DFT results

According to DFT-LDA, polar orthorhombic (Pca21) HfO2 with Lu on 12.5% of the cation sites and Ta on 12.5% of the cation sites (zero stress, single Hf24Lu4Ta4O64 SQS, single domain, axis 1 ∥ long axis, axis 3 ∥ P (fluorite reference)) (remark: not checked against measurements) has a d33 of -2.6 pm/V, a d31 of -1.8 pm/V, a d32 of -1.7 pm/V, a d15 of -1.8 pm/V, a d24 of 8.0 pm/V and an effective thin-film piezoelectric constant d33,f, clamped in plane, along c of -3.81 pm/V.
According to r²SCAN+rVV10, polar orthorhombic (Pca21) Hf0.5Zr0.5O2 with Ba on 6.25% of the cation sites and Ta on 12.5% of the cation sites (stress-free, one quasi-random Hf13Zr13Ta4Ba2O64 cell, single domain, axis 1 the long one and 3 along the polarization as counted from fluorite) (remark: not checked against measurements) has a d33 of -1.8 pm/V, a d31 of -4.7 pm/V, a d32 of -3.9 pm/V, a d15 of -3.9 pm/V, a d24 of 6.7 pm/V and an effective thin-film piezoelectric constant d33,f, clamped in plane, along c of -4.50 pm/V.
At the r²SCAN+rVV10 level, gadolinium-doped wurtzite Al0.83Sc0.17N (2.08% of cation sites) (stress-free, Al39Sc8GdN48 SQS supercell, one configuration, monodomain) (remark: this method missed its lab check) shows a d33 of 10.5 pm/V, a d31 of -4.1 pm/V, a d15 of -3.1 pm/V and an effective thin-film piezoelectric constant d33,f, clamped in plane, along c of 6.86 pm/V.
According to r²SCAN+rVV10, B4 ZnO with 4.17 uncompensated O vacancies per 100 O sites (Zn48O46 periodic cell, no epitaxial constraint, relaxed lattice, free of domain walls) (remark: not checked against measurements; may be wrong, to judge by measurements) has a d33 of 11.9 pm/V, a d31 of -5.6 pm/V, a d15 of -11.9 pm/V and an effective thin-film piezoelectric constant d33,f, clamped in plane, along c of 6.20 pm/V.
According to DFT (r2SCAN), cadmium-doped wurtzite ZnO (41.7% of cation sites) (stress-free, Zn28Cd20O48 SQS supercell, one configuration, monodomain) (remark: the same calculation in r2SCAN+rVV10 missed its lab check; the gap is narrow, which makes responses unsure) has a d33 of 21.3 pm/V, a d31 of -10.1 pm/V, a d15 of -19.5 pm/V and an effective thin-film piezoelectric constant d33,f, clamped in plane, along c of 8.56 pm/V.
According to DFT-LDA, Pca21-phase HfO2 with silicon on 3.12% of its cation sites and charge-uncompensated vacancies on 3.12% of its O sites (zero stress, single Hf31SiO62 SQS, single domain, axis 1 ∥ long axis, axis 3 ∥ P (fluorite reference)) (remark: not checked against measurements) has a d33 of -3.7 pm/V, a d31 of -1.1 pm/V, a d32 of -1.4 pm/V, a d15 of -1.3 pm/V, a d24 of 8.4 pm/V and an effective thin-film piezoelectric constant d33,f, clamped in plane, along c of -4.59 pm/V.
At the DFT-LDA level, polar orthorhombic (Pca21) ZrO2 with Si on 12.5% of the cation sites, with the dopants filling adjacent cation planes in turn, normal to the polar phase's a axis (stress-free, Zr28Si4O64 cell, single domain, axis 1 the long one and 3 along the polarization as counted from fluorite) (remark: not checked against measurements; functionals disagree widely) shows a d33 of -6.4 pm/V and an effective thin-film piezoelectric constant d33,f, clamped in plane, along c of -5.53 pm/V.
According to DFT (r2SCAN), wz-GaN:Ca,Sn with 25% Ca and 25% Sn as percentages of all cation sites (stress-free, Ga24Ca12Sn12N48 SQS supercell, one configuration, monodomain) (remark: the same calculation in r2SCAN+rVV10 missed its lab check; the gap is narrow, which makes responses unsure) has a d33 of 9.4 pm/V, a d31 of -4.3 pm/V, a d15 of -5.2 pm/V and an effective thin-film piezoelectric constant d33,f, clamped in plane, along c of 5.63 pm/V.
According to r²SCAN+rVV10, polar orthorhombic (Pca21) ZrO2 with Y on 3.12% of the cation sites and Ta on 3.12% of the cation sites (stress-free, one quasi-random Zr30YTaO64 cell, single domain, axis 1 the long one and 3 along the polarization as counted from fluorite) (remark: not checked against measurements) has a d33 of -2.7 pm/V, a d31 of -2.8 pm/V, a d32 of -3.0 pm/V, a d15 of -2.9 pm/V, a d24 of 8.5 pm/V and an effective thin-film piezoelectric constant d33,f, clamped in plane, along c of -4.58 pm/V.
According to DFT-LDA, dysprosium-doped wurtzite GaN (25% of cation sites) (stress-free, Ga36Dy12N48 SQS supercell, one configuration, monodomain) (remark: the same calculation in r2SCAN+rVV10 missed its lab check) has a d33 of 11.1 pm/V, a d31 of -5.0 pm/V, a d15 of -5.0 pm/V and an effective thin-film piezoelectric constant d33,f, clamped in plane, along c of 6.34 pm/V.
At the DFT (PBEsol) level, polar orthorhombic (Pca21) ZrO2 with B on 12.5% of the cation sites and compensating vacancies on 3.12% of the O sites (stress-free, one quasi-random Zr28B4O62 cell, single domain, axis 1 the long one and 3 along the polarization as counted from fluorite) (remark: not checked against measurements; the polar phase is strongly distorted) shows a d33 of -1.4 pm/V, a d31 of -2.3 pm/V, a d32 of -1.1 pm/V, a d15 of -3.2 pm/V, a d24 of 7.8 pm/V and an effective thin-film piezoelectric constant d33,f, clamped in plane, along c of -2.40 pm/V.
According to DFT-LDA, charge-compensated Gd/Ga co-doped polar orthorhombic ZrO2 (Pca2_1) with Gd on 3.12% and Ga on 3.12% of cation sites and vacancies on 1.56% of O sites (zero stress, single Zr30GdGaO63 SQS, single domain, axis 1 ∥ long axis, axis 3 ∥ P (fluorite reference)) (remark: not checked against measurements) has a d33 of -3.1 pm/V, a d31 of 3.2 pm/V, a d32 of -4.1 pm/V, a d15 of 1.4 pm/V, a d24 of 14.7 pm/V and an effective thin-film piezoelectric constant d33,f, clamped in plane, along c of -3.52 pm/V.
According to DFT (PBEsol), wz-Al0.75Sc0.25N:Ca,Hf with 8.33% Ca and 8.33% Hf as percentages of all cation sites (stress-free, Al28Sc12Hf4Ca4N48 SQS supercell, one configuration, monodomain) (remark: the same calculation in r2SCAN+rVV10 missed its lab check) has a d33 of 39.9 pm/V, a d31 of -14.5 pm/V, a d15 of -2.9 pm/V and an effective thin-film piezoelectric constant d33,f, clamped in plane, along c of 17.24 pm/V.
According to DFT (PBEsol), wz-AlN:Li,Ta with 4.17% Li and 4.17% Ta as percentages of all cation sites (stress-free, Al44Li2Ta2N48 SQS supercell, one configuration, monodomain) (remark: the same calculation in r2SCAN+rVV10 missed its lab check) has a d33 of 8.6 pm/V, a d31 of -3.3 pm/V, a d15 of -3.1 pm/V and an effective thin-film piezoelectric constant d33,f, clamped in plane, along c of 6.20 pm/V.
At the DFT (PBEsol) level, wz-AlN:Ga,Y with 8.33% Ga and 8.33% Y as percentages of all cation sites (stress-free, Al40Ga4Y4N48 SQS supercell, one configuration, monodomain) (remark: the same calculation in r2SCAN+rVV10 missed its lab check) shows a d33 of 7.6 pm/V, a d31 of -3.2 pm/V, a d15 of -4.2 pm/V and an effective thin-film piezoelectric constant d33,f, clamped in plane, along c of 5.29 pm/V.
At the r²SCAN+rVV10 level, wz-Al0.67Sc0.33N with Hf and compensating vacancies on 6.25% and 2.08% of the cation lattice sites, respectively (stress-free, Al28Sc16Hf3N48 SQS supercell, one configuration, monodomain) (remark: this method missed its lab check) shows a d33 of 27.7 pm/V, a d31 of -9.8 pm/V, a d15 of -2.0 pm/V and an effective thin-film piezoelectric constant d33,f, clamped in plane, along c of 14.22 pm/V.